At the DFT (r2SCAN) level, interstitial oxygen in amorphous Ga2O3 (charge -2, as an oxide ion, with O bonded to Ga at 1.86 Å, Ga at 1.88 Å, Ga at 2.01 Å) (remark: a learned potential made the glass) shows a highest harmonic wavenumber of the defect's atoms, with the host held of 703 cm-1 and a Bader charge of that O of -1.33 e.

According to DFT (r2SCAN), nitrogen substituting for oxygen in amorphous gallium zinc oxide with Ga:Zn = 1:1 (charge -1, as a nitride ion, with N bonded to Ga at 1.83 Å, Ga at 1.85 Å, Zn at 1.90 Å, Zn at 2.23 Å) (remark: a learned potential made the glass) has a highest harmonic wavenumber of the defect's atoms, with the host held of 803 cm-1 and a Bader charge of that N of -1.62 e.

According to DFT (r2SCAN), fluorine substituting for oxygen in amorphous indium zinc oxide with In:Zn = 5:1 (charge +1, as a fluoride ion, with F bonded to Zn at 2.21 Å, In at 2.36 Å, In at 2.43 Å, In at 2.62 Å) (remark: a learned potential made the glass) has a highest harmonic wavenumber of the defect's atoms, with the host held of 287 cm-1 and a Bader charge of that F of -0.82 e.

At the DFT (r2SCAN) level, one added water molecule (whole or as two hydroxyls) in amorphous In2O3 (charge 0, as two hydroxyls, with O bonded to In at 2.19 Å, In at 2.20 Å, In at 2.62 Å, and O bonded to In at 2.21 Å, In at 2.23 Å) (remark: a learned potential made the glass) shows a highest harmonic wavenumber of the defect's atoms, with the host held of 3677 cm-1 and a mean Bader charge of that O of -1.27 e.

According to DFT (r2SCAN), fluorine substituting for oxygen in amorphous indium zinc oxide with In:Zn = 1:5 (charge -1, as a fluoride ion, with two electrons trapped near it, with F bonded to Zn at 1.99 Å, Zn at 2.06 Å, Zn at 2.24 Å, Zn at 2.43 Å) (remark: a learned potential made the glass; in a larger cell the conduction band may take its electrons) has a highest harmonic wavenumber of the defect's atoms, with the host held of 365 cm-1 and a Bader charge of that F of -0.81 e.

At the DFT (r2SCAN) level, Cl on O's site in amorphous In-Ga-Zn oxide (In:Ga:Zn = 2:1:1) (charge -1, as a chloride ion, with two electrons trapped near it, with Cl bonded to Zn at 2.46 Å, In at 2.51 Å, Zn at 2.67 Å, In at 2.68 Å) (remark: a learned potential made the glass; in a larger cell the conduction band may take its electrons) shows a highest harmonic wavenumber of the defect's atoms, with the host held of 264 cm-1 and a Bader charge of that Cl of -0.66 e.

At the DFT (r2SCAN) level, fluorine substituting for oxygen in amorphous indium zinc oxide with In:Zn = 1:1 (charge -1, as a fluoride ion, with two electrons trapped near it, with F bonded to Zn at 2.01 Å, Zn at 2.13 Å, Zn at 2.44 Å) (remark: a learned potential made the glass; in a larger cell the conduction band may take its electrons) shows a highest harmonic wavenumber of the defect's atoms, with the host held of 306 cm-1 and a Bader charge of that F of -0.81 e.

According to DFT (r2SCAN), fluorine incorporated in place of oxygen in an amorphous InGaZnO4 network quenched at 270 kelvin per picosecond (charge -1, as a fluoride ion, with two electrons trapped near it, with F bonded to Ga at 2.05 Å, Ga at 2.09 Å, Zn at 2.21 Å) (remark: a learned potential made the glass; the ion has left its site, so it's more like an interstitial near a neutral vacancy) has a highest harmonic wavenumber of the defect's atoms, with the host held of 346 cm-1 and a Bader charge of that F of -0.81 e.